Calculated properties

[rev-vdW-DF2 with HSE06 band edges] BiSbTe3 [P2/m], vanadium dopant on a Sb site, ordered alloy, chemical potentials referenced to the elemental phases (remark: an unsure finite-size correction; not checked against measurements): defect formation energy with E_F halfway between the VBM and CBM = 0.14 eV, equilibrium charge state for a mid-gap Fermi level = -1 e
[GGA-PBEsol] CoSi2 [Fm-3m], randomly placed Ag atoms on Co sites, 5.8 per 100 lattice sites, or 17% of the Co sites: mass density = 5.18 g/cm^3, volume change relative to the perfect crystal with the same number of lattice sites (uncertainty at least 0.5 percentage points) = 5.5 %
[r²SCAN on HSE06 geometries] alpha-Al2O3 [R-3c], Cr_{Al} center, charge +2, spin 1/2, about C1 symmetry, nucleus: Al with 6 O at 1.82 to 2.05 Å, 2.84 Å from the atom with the most spin (remark: the isotropic part lacks core polarization): isotropic hyperfine parameter a for ²⁷Al = 16.8 MHz, axial part b of the aluminum-27 hyperfine interaction (A∥ = A_iso + 2b) = 1.67 MHz
[r²SCAN+rVV10] (101)-oriented alpha-cristobalite SiO2 with 4.9 Q3 Si-OH surface sites per nm², band of the Si-O stretch of OH bonded to Si (mixed with the bend of OH bonded to Si; motion of the slab's own bonds; the lower in wavenumber of 2 such; 2 modes per cell) at the reacting site before the step O-MoOCl3* + NH3 → O-MoOCl2(NH2)* + HCl (earlier: MoOCl4 binds at O-H and loses Cl as HCl), 1.6 nm² surface cell (remark: not checked against measurements; less sure, as it couples to atoms that were held): infrared intensity per cell for polarization perpendicular to the surface = 16 km/mol
[RPBE//rev-vdW-DF2] the reaction MoO2(acac)2* → MoO2(acac)* + acac* on Mo(110) precovered with 14.3 Al per nm², 1.75 nm² cell, acac: acetylacetonate (remark: the barrier may be too high, as the path starts above the reactants' lowest state; a lower path, on which other bonds change too, may exist; only an estimate, as no saddle converged; further bonds break past the saddle): energy barrier for the surface reaction from the adsorbed initial state = 1.25 eV, E_a,app (from the gas-phase reactant) = -0.94 eV, ΔE_TS relative to the clean surface (gas-phase reference for both) = 1.57 eV
[PBEsol ΔSCF on r²SCAN+rVV10 geometries] aminated monoclinic HfO2(001) (bridging NH2: 3.8 nm⁻², bridging OH: 3.8 nm⁻²), F atom (in F2N; bonded to N; F-N 1.44 Å) of reacted NF3 (split into F2N (on N) and F (on Hf)), coverage = 0.95/nm2 (remark: its lab check passed, but had no case like this; the surface is metastable, as it has a lower form; other products may be lower; less sure, as electrons probably drifted into a level that the hole pulls down): F 1s core-level binding energy (CLBE, from the surface's pre-adsorption vacuum level, aligned to one measured peak) = 691.16 eV
[PBE0-D3(BJ)/SMD//B3LYP-D4] the aqueous cleavage of the Ge-Si bond of GeH2(SiH3)-SiH3 (a cluster model of SiGe) by F⁻, no further explicit waters, etchant at 1 mol/L, direct path with no adduct (remark: this method missed its lab check; no saddle was found, so a constrained structure stands in for it; with so few waters the separated reactants lie too high, so the etchant seems too reactive): Gibbs free energy of the transition state (Ge–F formation, Ge–Si cleavage) relative to the separated reactants at 25 °C = 104.0 kJ mol⁻¹
[HSE06 (partly with r²SCAN force constants) + T-matrix] corundum-type Ga2O3, Ni_{i} center, net charge: +2, number of unpaired electrons: 2 (remark: not checked against measurements; the defect's scattering is probably a little low; a charged defect's resonance can depend on the cell's size; leaves out scattering by the defect's spin or reorientation): lowest frequency of resonant phonon scattering, identified from phase shifts, sharp or broad = 3.9 THz
[optB86b-vdW on r²SCAN geometries] NiSi2 [Fm-3m], Al_{Ni} center (remark: not checked against measurements): heat of solution of aluminum (references: bulk Al and bulk Ni) = 2.65 eV
[RPBE on r²SCAN geometries] added Sn atom in a-Ru72B28, largest-void insertion with ionic relaxation, mean of the per-site values (remark: not checked against measurements; a learned potential made the glass; other atoms move most in some hops): E_sol at the saddle point of the easiest hop, referenced to bulk Sn = 3.01 eV
[transition-state theory on RPBE//r²SCAN+rVV10] clean Si(111) 2×2 adatom structure, reaction SiCl4(g) → SiCl3* + Cl* (dissociative adsorption; SiCl3 goes to the Si rest atom and Cl to the Si adatom) at an adatom and the nearest rest atom (bare Si and bare Si), cell area 1.54 nm² (remark: r2SCAN+rVV10 missed its lab check on barriers; the saddle may be that of another motion): log10 of the reaction rate per free site (s⁻¹) from the gas phase at 1 Torr and 400 °C = -5.5, log10 of the reaction rate per free site (s⁻¹) from the gas phase at 1 Torr and 600 °C = -3.9, log10 of the reaction rate per free site (s⁻¹) from the gas phase at 1 Torr and 800 °C = -2.8, log10 of the reaction rate per free site (s⁻¹) from the gas phase at 1 Torr and 1000 °C = -2.1
[HSE] cassiterite (SnO2), N_{O}–Zn_{Sn} complex, charge +2, spin 1/2, about C1 symmetry, nucleus: O with 1 N at 1.35 Å and 2 Sn at 2.14 to 2.30 Å, 1.35 Å from the atom with the most spin: ¹⁷O A_iso = -23.8 MHz, uniaxial hyperfine constant b of the oxygen-17 nucleus (A∥ = a + 2b) = -32.9 MHz, C_Q(¹⁷O) = -11.3 MHz, quadrupole asymmetry parameter = 0.32, Voronoi atomic spin population ρ = 0.180 electrons, atomic s spin population ρ_s (PAW sphere) = 0.004 electrons
[CCSD(T)//ωB97X-D3(BJ)] gas-phase ion-pair formation e⁻ + MgCl(OtBu) → MgCl⁻ + OtBu⁺ (rearranged) + e⁻ (remark: not checked against measurements): 0 K thermochemical threshold energy = 8.63 eV
[a mean-field microkinetic model on r²SCAN+rVV10//rev-vdW-DF2 (worse than guessing on published processes)] thermal ALD of HfSi films on a (210)-oriented, Si-terminated HfSi substrate (b < c < a) by successive exposures to HfI4 and Si3H8, doses: 10 Pa for 2 s then 100 Pa for 10 s, with 5 s purges (remark: this model missed its lab check; some by-products' volatility is assumed; no growth of HfSi; that may be false, as this functional puts deposition too far uphill): net Hf GPC at 100 °C = 0.00 atoms/nm², net Si GPC at 100 °C = 0.00 atoms/nm², net Hf GPC at 200 °C = 0.00 atoms/nm², net Si GPC at 200 °C = 0.00 atoms/nm², net Hf GPC at 300 °C = 0.00 atoms/nm², net Si GPC at 300 °C = 0.00 atoms/nm²
[ωB97M-V/C-PCM//B3LYP-D4] Si-N bond-breaking reaction in wet etching of silicon nitride (modeled as a Si(NHSiH3)2(NH2)-NHSiH3 cluster) by aqueous HF2⁻ with NH4⁺, 3 additional explicit water molecules, 1 M preassociated etchant, associative pathway (remark: this method missed its lab check; the change with temperature is unreliable; probably overstates the barrier, as another protonated group would leave first; ωB97M-V's Si-N barriers are far below those from measured etch rates): base-10 logarithm of the per-bond Eyring rate in s⁻¹ at 80 °C and a pre-associated etchant concentration of 1 mol L⁻¹ = 4.4
[optB88-vdW//rev-vdW-DF2] reaction Rh(acac)(cod)* → Rh(cyclo[CH2CH2CHCHCH2CHCHCH])(acac)* + H* on Rh(211) precovered with 7.3 CO per nm², 1.78 nm² cell, acac: acetylacetonate, cod: 1,5-cyclooctadiene (remark: the same calculation in rev-vdW-DF2 missed its lab check on clean surfaces' barriers; it binds differently on the clean surface): ΔE_TS relative to the clean surface (gas-phase reference for both) = 2.42 eV